When a Ga atom (bonded to 4 O at 1.83 to 1.93 Å) in amorphous mixed oxide of indium, gallium and zinc in the atomic proportions 1:3:6 (no defects, quench #7) is calculated with r2SCAN meta-GGA (remark: such values missed their lab check; a learned potential made the glass), the NQCC C_Q for Ga-71 is 17.0 MHz and the electric-field-gradient (EFG) asymmetry η is 0.37. We ran r2SCAN meta-GGA on a Zn atom (bonded to 4 O; 2.38 Å from the defect) at interstitial H (charge -1; as a hydroxyl; nearest metals Zn at 2.4 Å, Zn at 2.5 Å, In at 2.9 Å, Zn at 3.0 Å and In at 3.1 Å) in amorphous In-Zn oxide (In:Zn = 1:2) (remark: not checked against measurements; a learned potential made the glass; it may ionize in a larger cell; metals trap two of the electrons, and in HSE06 such forms are almost never as stable as charge +1; includes a lasting rearrangement of the glass; without the cell's charged background, about 0.2 eV higher per unit of positive charge; with the core hole its sign may differ) and found that its Zn 1s XPS binding energy shift (initial-state approximation) referenced to the mean of all Zn sites in the defect-free film is -0.18 eV and its Zn 1s BE shift (initial state only, same atom, defective minus pristine) is -0.22 eV. When P on Si's site next to vanadium (V, which isn't a vacancy) on Si's site in 4H-SiC (P63mc) (4H polytype, charge +1, spin 1/2, on the quasi-cubic site of Si and the quasi-cubic site of Si, about C1 symmetry, nucleus: Si with 4 C at 1.87 to 1.89 Å, 3.15 Å from the atom with the most spin) is calculated with HSE06 hybrid DFT (remark: the isotropic part lacks core polarization), the eigenvalue of A(²⁹Si) closest to zero is -25.9 MHz, the intermediate-magnitude principal value of the ²⁹Si hyperfine tensor is -26.2 MHz and the largest-magnitude principal value of the ²⁹Si hyperfine tensor is -31.7 MHz. We ran RPBE ΔSCF on r2SCAN+rVV10 geometries on a C atom (in C6H5CoO; bonded to H, 2 C and Co; one of 5 alike) of the adsorbed product of the step CoCp(CO)2 → Co(C5H5)(CO)* + CO* on uncovered (111) face of nickel (adsorption density 1.20 nm⁻²) (remark: not checked against measurements; the product may have lower forms) and found that its core-level C 1s binding-energy shift (relative to C bonded to H, 2 C and Co in gaseous CoCp(CO)2, after adding the adsorbate-free surface's work function) is -1.85 eV. When diffusion of the pair of substitutional Al and a vacancy on Ti sites along the (131) twin boundary in C54 TiSi2 (axes labelled shortest to longest as a, b, c) is calculated with r2SCAN meta-GGA (remark: not checked against measurements), the segregation energy relative to the same defect in bulk TiSi2 (negative = favourable) is -1.68 eV. We ran LAK on r2SCAN+rVV10 geometries on germanium-doped 2H-MoSe2 (P63/mmc) at a doping level of 6.7×10²⁰ atoms/cm³ (2.08% Se-site substitution) (non-SOC calculation, bulk layered phase, ordered array of charge-neutral dopants, undoped lattice constants from r2SCAN+rVV10) (remark: not checked against measurements) and found that its theoretical band gap Eg of the undoped host is 1.063 eV and its theoretical gap between occupied and unoccupied bands of the doped supercell at the sampled k-points is 0.478 eV. We ran r2SCAN meta-GGA on wurtzite AlN alloyed with Mg and V at 8.33% and 4.17% of the cation sites, respectively (no applied stress, one quasirandom Al42Mg4V2N48 supercell, single-domain homogeneous reversal by way of the h-BN-type structure) (remark: the same calculation in r2SCAN+rVV10 missed its lab check; real films switch at far lower fields) and found that its intrinsic Ec from the steepest slope of the path (forward) is 26.5 MV/cm and its intrinsic switching field from the maximum slope of the energy path, backward is 26.7 MV/cm. When delafossite CoPtO2 is calculated with TASK (remark: not checked against measurements), the G/A (ballistic) across (0001) is 0.00733 ×10¹⁵ S/m², the G/A (ballistic) across (10-10) is 0.406 ×10¹⁵ S/m², the G/A (ballistic) across (11-20) is 0.443 ×10¹⁵ S/m², the G/A (ballistic) across (10-11) is 0.403 ×10¹⁵ S/m² and the average Sharvin conductance per unit area over all plane orientations is 0.335 ×10¹⁵ S/m². When solid Bi(C15H39N4Si3) (C15H39N4Si3 has SMILES C[Si](C)(C)[N-]CCN(CC[N-][Si](C)(C)C)CC[N-][Si](C)(C)C) (R-3 molecular crystal with 2 formula units in the primitive unit cell) is calculated with r2SCAN+rVV10//rev-vdW-DF2 (remark: the same calculation in rev-vdW-DF2 missed its lab check on differences between like compounds; melting and decomposition are ignored), the log10(p_vap/Pa) at 25 °C is -5.4, the log10(p_vap/Pa) at 100 °C is -0.5, the log10(p_vap/Pa) at 150 °C is 1.8, the log10(p_vap/Pa) at 200 °C is 3.5 and the T_sub(P_vap = 1 Torr) is 433 K. We ran r2SCAN ΔSCF on Y on Al's site next to interstitial O in α-Al2O3 (R-3c) (charge 0, atom: Y with 7 O at 2.08 to 2.36 Å, part of the defect) (remark: such values missed their lab check, which had only other elements) and found that its Y 3d core-level binding energy shift relative to substitutional Y on the Al site in charge state 0 is -0.15 eV, its initial-state contribution to the Y 3d core-level shift relative to substitutional Y on the Al site in charge state 0 is -0.14 eV and its final-state screening term in ΔEB(Y 3d) relative to Y_Al(q = 0) is -0.01 eV. When O at the Σ5 (310)[001] symmetric tilt grain boundary in fcc Al (interstitial, 3.96 solute atoms per nm²) is calculated with LAK + Landauer transport (remark: the same calculation in r2SCAN missed its lab check on pure metals' clean boundaries; may not be converged), the added area-specific resistance vs. the undoped boundary is 0.338 fΩ m², the specific resistance (resistance × area) is 0.688 fΩ m², the electron reflection coefficient R (mean) is 49.3 % and the Landauer conductance per unit area is 0.7158 ×10¹⁵ S/m². When a Ga atom (bonded to 4 O at 1.83 to 1.90 Å; 3.0 Å from the defect's centre; 3.5 Å into the amorphous InGaZn4O7 from the interface) at an O vacancy (charge +2; 1.0 Å into the amorphous InGaZn4O7 from the interface) in a stack of a-Al2O3 on a-InGaZn4O7 is calculated with HSE06 ΔSCF (remark: atoms' shifts narrowly missed their lab check; one small model of the interface; includes a wider rearrangement of the stack), the ΔEB(Ga 2p) referenced to the average line position inside the a-InGaZn4O7 layer without the defect is 0.29 eV. When AlH(CH3)2 adsorbed on Al-terminated RuAl(100) precovered with 1.9 dmbd per nm² (1.61 nm² cell, dmbd: 2,3-dimethylbutadiene) is calculated with RPBE//rev-vdW-DF2 (remark: the same calculation in rev-vdW-DF2 missed its lab check on clean surfaces), the ΔE_ads (negative for stable adsorption) is -0.70 eV. When the reaction IrCp(CO)2* → Ir(cyclo[CCHCHCHCH])(CO)2* + H* on Ir(211) precovered with 7.7 CO per nm² (slab cell with a surface area of 1.82 nm²) is calculated with RPBE//rev-vdW-DF2, the transition-state energy referenced to the vapour-phase reactant is 1.58 eV and the ΔEa,app (covered − clean), with gas-phase reference states is 3.60 eV. When gaseous MoBr(CO)4 (name: bromotetracarbonylmolybdenum) is calculated with G0W0@ωB97X-D3(BJ)//ωB97X-D3(BJ) (remark: not checked against measurements), the binding energy of the occupied level numbered 13 from the HOMO, degenerate sets counted once is 15.8 eV, the binding energy of the occupied level numbered 14 from the HOMO, degenerate sets counted once is 16.1 eV, the binding energy of the occupied level numbered 15 from the HOMO, degenerate sets counted once is 16.5 eV, the binding energy of the occupied level numbered 16 from the HOMO, degenerate sets counted once is 16.8 eV, the binding energy of the occupied level numbered 17 from the HOMO, degenerate sets counted once is 19.2 eV and the binding energy of the occupied level numbered 18 from the HOMO, degenerate sets counted once is 19.6 eV. We ran HSE06-D3(BJ)//r2SCAN+rVV10 on the reaction N-H* + Ti(C5Me5)(OMe)3 → N-Ti(C5Me5)(OMe)2* + MeOH (first ligand exchange) on (0001)-oriented beta-Si3N4 with surface concentrations of 6.0 NH2/nm2 and 6.0 NH/nm2 (A_cell = 1.50 nm²) (remark: not checked against measurements) and found that its binding energy of the reactant to the surface (negative if bound) is -0.99 eV, its ΔE from infinitely separated reactants to infinitely separated products is -0.07 eV, its reaction energy ΔEr before product desorption, referenced to the separated reactants is -0.55 eV and its desorption energy E_des of the gaseous product is 0.48 eV. When a C atom (bonded to 2 H and 2 C) of intact adsorbed EtCOOH on bare, distorted (100) surface of cubic TaN (adsorption density 0.65 nm⁻²) is calculated with r2SCAN on r2SCAN+rVV10 geometries (remark: the thin slab distorts; the surface is metastable, as it has a lower form; at best metastable, as a reacted form is lower), the initial-state Bader charge of C (no core hole) is 0.01 e. When an O atom (neighbours Ga at 1.87 Å (which has 4 O), Zn at 2.03 Å (4 O), In at 2.06 Å (3 O), Zn at 2.17 Å (4 O); 3.27 Å from the defect) at an O vacancy (charge +2; the missing O was bonded to 2 In and 2 Zn; nearest metals In at 2.4 Å, In at 2.4 Å, Zn at 2.6 Å, Zn at 3.4 Å and Zn at 3.5 Å) in amorphous mixed oxide of indium, gallium and zinc in the atomic proportions 2:1:3 is calculated with r2SCAN ΔSCF (remark: not checked against measurements; a learned potential made the glass; without the cell's charged background, about 0.2 eV higher per unit of positive charge), the ΔEB(O 1s) with respect to the pristine-film O average is 1.16 eV. When the band of the Hf-O stretch of OH bonded to Hf and O (mixed with the skeletal bend at O bonded to Hf and O; one mode per cell) at the reacting site after the step O-HfCl3* + H2O2 → O-HfCl2(OOH)* + HCl (earlier: HfCl4 binds at O-H and loses Cl as HCl) on α-cristobalite SiO2(101) slab bearing 4.9 single silanols (≡Si-OH) per square nanometer of surface (1.6 nm² per periodic cell) is calculated with rev-vdW-DF2 (remark: such values missed their lab check in r2SCAN+rVV10; the product may have lower forms; less sure, as it couples to atoms that were held), the harmonic frequency is 301 1/cm. We ran rev-vdW-DF2 on substitutional Mo at a top-layer Al site of the Al-terminated NiAl(100) surface and found that its Δz of Mo from the topmost clean-surface atoms (positive outward) is 0.22 Å, its deviation of the molybdenum atom from the regular lattice position is 0.22 Å, its shortest d(Mo–Ni) is 2.63 Å, its shortest d(Mo–Al) is 2.74 Å, its Bader charge on Mo is -0.16 e and its max. host atom displacement is 0.17 Å. When an Ag-on-Zr substitution in monoclinic ZrO2 (μ_tot(q = -2) = 1 μB, μ_tot(q = -3) = 0 μB) is calculated with r2SCAN meta-GGA (remark: such values missed their lab check), the PL FWHM (0 K, electron capture, initial charge -2) is 0.45 eV. When a Ga atom (neighbours O at 1.89, 1.95, 1.97 and 1.98 Å; H at 1.65 Å; nearest metal Ga at 3.10 Å; 1.65 Å from the defect) at an O vacancy holding one H (charge +1; as H on metal; the missing O was bonded to 1 In and 2 Ga; nearest metals In at 1.6 Å, Ga at 1.9 Å, Ga at 3.2 Å, In at 3.2 Å and Ga at 3.3 Å) in indium gallium oxide (amorphous, 2 In per 1 Ga) is calculated with HSE06 ΔSCF on r2SCAN geometries (remark: not checked against measurements; a learned potential made the glass; includes a lasting rearrangement of the glass; without the cell's charged background, about 0.2 eV higher per unit of positive charge), the ΔEB(Ga 2p) with respect to the pristine-film Ga average is -0.34 eV. We ran r2SCAN with HSE06 band edges on a Cu-on-Y substitution in YAG (Y3Al5O12) (atoms exchanged with reservoirs of the pure elements) (remark: not checked against measurements) and found that its defect formation enthalpy with the Fermi energy at midgap is 9.31 eV and its ground-state defect charge for EF − EV = Eg/2 is -1 e. When a regular As-As bond with added 2 H near the interface of Al2O3 on As-terminated GaAs(001) (1.0 Å into the GaAs from interface 1, the upper As-terminated (001) face of GaAs against Al2O3) is calculated with HSE06 hybrid DFT (remark: one site in one model; not checked against measurements), the binding energy (positive if bound) relative to 2 separate atoms of interstitial H 7.3 Å into the GaAs (Fermi level at the VBM of GaAs) is 1.32 eV, the binding energy (positive if bound) relative to 2 separate atoms of interstitial H 7.3 Å into the GaAs (Fermi level at mid-gap of GaAs) is 2.57 eV and the binding energy (positive if bound) relative to 2 separate atoms of interstitial H 7.3 Å into the GaAs (Fermi level at the CBM of GaAs) is 2.17 eV. We ran rev-vdW-DF2 on CH2N(CH2)CH2(ads) on Pt(111) and found that its net QTAIM charge on the adsorbate is 0.22 e, its adsorption-induced work function change at a coverage of one adsorbate per 1.29 nm² is -0.90 eV and its highest harmonic wavenumber of the adsorbate is 3066 1/cm. When a Se-on-O substitution in c-In2O3 (spin-polarized, total moment 1 μB at charge state +3 and 0 μB at charge state +2, not the lowest-energy structure but a metastable one at charge state +3) is calculated with HSE06 hybrid DFT (remark: it has rearranged away from the named sites; one charge is never the lowest (negative U); the host also self-traps holes; such energies were too low in their lab check), the vertical hole photoionization energy of the defect in charge state +3 is 0.99 eV. When the exchange reaction Ni(CH3)Cl(g) + Al(CH3)3(g) → Ni(CH3)2(g) + Al(CH3)2Cl(g) is calculated with transition-state theory with Eckart tunneling on PW6B95-D3(BJ)//ωB97X-D3(BJ) (remark: not checked against measurements; overstated, as the saddle lies below the reactants), the log10 k at 100 °C (high-pressure limit, k in cm³ molecule⁻¹ s⁻¹) is -10.3, the log10 k at 200 °C (high-pressure limit, k in cm³ molecule⁻¹ s⁻¹) is -11.1, the log10 k at 300 °C (high-pressure limit, k in cm³ molecule⁻¹ s⁻¹) is -11.6 and the log10 k at 400 °C (high-pressure limit, k in cm³ molecule⁻¹ s⁻¹) is -11.9. When a Cr-on-Mg substitution in orthorhombic MgZnO2 (No. 26) (chemically ordered alloy) is calculated with r2SCAN with HSE06 band edges (remark: a further charge may be stable; this method missed its lab check), the lowest stable net charge is 0.00 e. We ran r2SCAN+rVV10//rev-vdW-DF2 on CH3C(CH)CH2 adsorbed on Al/Cu-terminated η2-CuAl(001) (axes b < c < a) (remark: the same calculation in rev-vdW-DF2 missed its lab check) and found that its formation energy w.r.t. CH4(g) + H2(g) is 3.49 eV. When the reaction InMe2* → InMe* + Me* (further dissociation; following InMe3 → InMe2* + Me*; the grafted In is bonded to two Ge of the surface) on uncovered Ge(100)-p(2×2) with buckled surface dimers (in-plane supercell area 1.28 nm²) is calculated with r2SCAN+rVV10, the d_C-Ge (new bond, final state) is 1.98 Å. When the reaction AsH2* → AsH* + H* (decomposition of an adsorbed fragment; the group's H moves to a surface As atom that is three or more bonds from its site) at two bonded surface atoms (Al-AsH2 and As-H) on otherwise clean AlAs(110) surface (in-plane supercell area 1.36 nm²) is calculated with transition-state theory on HSE06-D3(BJ)//r2SCAN+rVV10 (remark: r2SCAN+rVV10 missed its lab check on barriers; a lower path may exist), the log10(k/s⁻¹) at 400 °C is 2.0, the log10(k/s⁻¹) at 550 °C is 3.9 and the log10(k/s⁻¹) at 700 °C is 5.2. We ran PBEsol on HSE06 geometries on a W-on-Hf substitution paired with a Sc-on-Hf substitution in HfZrO4 (No. 7) (polar orthorhombic phase, Hf and Zr in alternate (001) planes, charge 0, spin 1/2, about C1 symmetry, nucleus: W with 7 O at 1.94 to 2.23 Å, part of the defect and with the most spin) (remark: transition-metal guests' couplings missed their lab check; the orbital term is left out, and may be large; the isotropic part lacks core polarization) and found that its ¹⁸³W anisotropic HFCC (A∥ − A_iso)/2 is -33.2 MHz.